CrSn8Ge7F48 in Fmmm | GGA-PBEsol (remark: the magnetic order is undecided) | largest atomic moment 1.57 μB | magnetisation 0.02 T | lead of parallel spins over the best other order 0.0 meV per magnetic atom
rhombohedral Sc4C2Se in R-3m | r²SCAN (remark: the magnetic order is undecided) | largest atomic moment 0.04 μB | magnetisation 0.03 T | size of the spin polarisation at Fermi level 45 %
Fe5Ga3Ge2 in P4/mmm | r²SCAN | largest atomic moment 2.82 μB | magnetisation 0.00 T | size of the spin polarisation at Fermi level 0.00 % | lead of parallel spins over the best other order -61 meV per magnetic atom
YFe in R-3m | r²SCAN+rVV10 | largest atomic moment 2.22 μB | magnetisation 0.39 T | size of the spin polarisation at Fermi level 11 % | lead of parallel spins over the best other order 26 meV per magnetic atom